First-principles data

Compound & Symmetry & Case & Functional & Remark & Result \\
\hline
a free-standing (001) film of 6 cation layers cut from antipolar orthorhombic (Pbca) Hf0.5Zr0.5O2 & - & indexed on a 10.0 × 5.2 × 5.1 Å cell, Hf and Zr in alternate planes, bare, doped with 1 Si for Hf per 53 Å² cell, dopants in the middle layers & one-shot HSE06 on r2SCAN+rVV10 orbitals and geometries & not checked against measurements; the k-mesh can miss a band edge & ionisation energy on the higher-vacuum-level side 7.83 eV; ionization potential (IP) at the face with the lower vacuum level 7.80 eV; electron affinity (EA) at the higher-vacuum-level face 2.70 eV; χ (surface with lower E$_{vac}$) 2.67 eV; calculated bandgap (counting any surface states) 5.13 eV \\
amorphous ternary oxide containing gallium and zinc in a mole ratio of 2 to 1 & - & Ga atom (with a share of the trapped electrons; neighbours O at 1.85, 1.92 and 2.05 Å; nearest metal Zn at 2.43 Å; 1.71 Å from the defect) at an O vacancy (charge 0; the missing O was bonded to 2 Ga and 1 Zn; nearest metals Ga at 1.7 Å, Zn at 1.7 Å, Ga at 2.4 Å, Ga at 3.2 Å and Ga at 3.5 Å) & r2SCAN meta-GGA & such values missed their lab check; a learned potential made the glass & C_Q (e²qQ/h) of ⁷¹Ga 29.8 MHz; EFG tensor asymmetry 0.72 \\
HCOOH* → CHOH* + O* on Rh(211) precovered with 5.6 Cl/nm² & - & 1.07 nm² cell & RPBE//rev-vdW-DF2 & not checked against measurements & reaction energy relative to isolated adsorbed species, without coadsorbate interactions 1.32 eV \\
amorphous 3:1:1 indium-gallium-zinc oxide & - & O atom (neighbours Ga at 1.85 Å (which has 3 O), Ga at 1.89 Å (4 O), In at 2.24 Å (4 O); 2.6 Å from the defect) at an O vacancy with one H 3.0 Å away (charge 0; as H on metal; the missing O was bonded to 2 In, 1 Ga and 1 Zn; the metals nearest to the vacant site are In at 2.0 Å, In at 2.1 Å, In at 2.5 Å, Zn at 2.6 Å and Ga at 3.2 Å) & HSE06 on r2SCAN geometries & not checked against measurements; a learned potential made the glass; this form is never the stable one in HSE06 & ¹⁷O Fermi contact term -51.8 MHz; ¹⁷O hyperfine coupling A$_{xx}$ (smallest-magnitude principal value) -42.9 MHz; ¹⁷O hyperfine principal value (intermediate in magnitude) -43.6 MHz; ¹⁷O hyperfine coupling A$_{zz}$ (largest-magnitude principal value) -68.9 MHz \\
β-Ga$_2$O$_3$ & - & Li-for-Ga substitution neighboring a Si-for-Ga substitution, charge 0, spin 1/2, on the Ga site with 4 O at a mean 1.84 Å and the Ga site with 4 O at a mean 1.84 Å, about C1 symmetry, nucleus: Ga with 6 O at 1.93 to 2.08 Å, 2.01 Å from the atom with the most spin & DD-PBE0 on HSE06 geometries & - & ⁶⁹Ga quadrupole coupling constant 10.5 MHz; atomic spin population (Voronoi partitioning) -0.006 electrons \\
polar orthorhombic (Pca21) ZrO2 & - & (101) film at +2% biaxial strain, uniform polarization reversal with the polar and spacer layers swapping roles & DFT-LDA & not checked against measurements & ferroelectric switching energy barrier 25.4 meV per formula unit; half the switched polarization along c 50.8 μC cm⁻² \\
(V_O + 2H) defect near the interface of Al$_2$O$_3$ with the GaN(0001) substrate & - & 4.8 Å into the amorphous Al2O3 from interface 1, the Ga face, (0001), of GaN against Al2O3 & HSE06 hybrid DFT & one site in one model; a lower state of another sort isn't counted; a lower structure may be missing; the passivant doesn't stay bonded at the defect; a nearby site is lower; includes a wider rearrangement of the stack; not checked against measurements & binding energy (positive if bound) relative to 2 separate atoms of interstitial H 5.1 Å into the amorphous Al2O3 (Fermi level at the VBM of GaN) -2.68 eV \\
a 3-atom Rh cluster on Al(111) & - & lowest form found, including any reaction with the surface & DFT (PBEsol) & the same calculation in r2SCAN+rVV10 missed its lab check; it reacts with the surface, and a lower structure may well be missing & binding energy per atom relative to isolated adatoms (positive = bound) 0.44 eV \\
monoclinic InGaZnO$_4$ & P2/m & Rh-for-Ga substitution, Ga and Zn ordered in rows, charge 0, spin 1, about Cs symmetry, nucleus: Rh with 5 O at 2.01 to 2.05 Å, part of the defect and with the most spin & HSE06 hybrid DFT & - & atomic spin population (Voronoi partitioning) 1.477 electrons; PAW-sphere s spin population of the atom 0.002 electrons; p contribution to the site's PAW-sphere spin magnetisation 0.031 electrons; N$_d$↑ − N$_d$↓ in the atom's PAW sphere 1.369 electrons; f-electron spin density integrated over the atomic PAW sphere 0.001 electrons \\
Cu(CF$_2$C(O)CHC(CF$_3$)O)(ads) → Cu(ads) + CF$_2$C(O)CHC(CF$_3$)O(ads) on η2-CuAl(001) (mixed Al/Cu termination, cell axes ordered b < c < a) & - & - & rev-vdW-DF2 & this method missed its lab check; DFT didn't follow the whole path & activation energy (E$_a$) relative to the adsorbed reactant state 0.54 eV \\
the reaction Sc(MeCp)3* → Sc(cyclo[C(CH2)CHCHCHCH])(MeCp)2* + H* on Al/Sc-terminated Al3Sc(111) precovered with 2.0 (MeCp) per nm² & - & 2.03 nm² cell & rev-vdW-DF2 & this method missed its lab check on clean surfaces' barriers; the surface itself rearranges; any barrier to entering the layer is left out & TS energy vs. gas-phase reactant -0.03 eV \\
bare Ru(0001) & - & ordered monolayer of C6H6O (R-OH → RO* + ½ H2, R = phenyl), 3.97 molecules per nm², 2 per cell & optB88-vdW on rev-vdW-DF2 geometries & this kind of calculation missed its lab check; such changes were mostly too negative; noisy by about 0.05 eV; a ring has leant over, and binds through its carbons & WF shift vs. uncoated substrate -0.96 eV \\
Sn segregant at the Ti-terminated Rh(111)/TiN(111) coincidence interface & - & one solute atom per 1.00 nm², matched at 16:13 surface cells, rotated by 13.9°, TiN strained by -0.4% and -0.4% & DFT (PBEsol) & the same calculation in r2SCAN missed its lab check; an idealized interface, with no sites tried inside the TiN; the conductor would break within itself first & effect of solute on work of separation, per solute atom, Rice-Wang (positive = cohesion-enhancing, negative = embrittling), Rh-side fracture surface carrying the solute -1.33 eV \\
diamond-cubic Ge & Fd-3m & Sb on Ge's site next to a vacancy of Ge, at the measured lattice, charge 0, spin 1/2, about Cs symmetry, nucleus: Ge with 4 Ge at 2.45 to 2.47 Å, 4.09 Å from the atom with the most spin & r2SCAN on HSE06 geometries & the isotropic part lacks core polarization & isotropic ⁷³Ge hyperfine constant -16.1 MHz; uniaxial part (A∥ − A$_{iso}$)/2 of the Ge-73 hyperfine tensor -2.15 MHz \\
4H-SiC & - & Ti-for-Si substitution neighboring a H interstitial, in its lowest form at each charge & DD-r2SCAN & not checked against measurements & ΔV$_{rel}$ (q = -1, E$_F$ = E$_V$) 7.9 Å3; relaxation volume at charge -1, Fermi level at the bottom of the conduction band 7.4 Å3; rate of change of the formation energy with equibiaxial tensile strain in (001), charge -1, Fermi level at the top of the valence band -200 meV/%; strain derivative of the defect formation energy for uniaxial stress along [100] (tensile strain positive), charge state -1, E$_F$ at the VBM, minimum over defect orientations -81 meV/%; formation energy change per unit tensile strain under [100] uniaxial stress, highest value over orientations, q = -1, E$_F$ at the valence band maximum -78 meV/% \\
diffusion of the pair of substitutional Ni and a vacancy on Si sites in bulk C54 TiSi2 & - & - & r2SCAN meta-GGA & not checked against measurements & migration energy 0.85 eV \\